Calculated properties

compound & system & functional & remark & initial-state Se 3d binding-energy shift from the perfect crystal (mean over 4 atoms 2.6 Å from the defect's centre) [eV] & initial-state Zn 2p binding-energy shift from the perfect crystal (mean over 12 atoms 4.1 Å from the defect's centre) [eV] \\
\hline
ZnSe (zinc monoselenide) & Sc on the Zn site, charge +1 & r2SCAN & such values missed their lab check, which had only other elements & 0.41 & 0.40 \\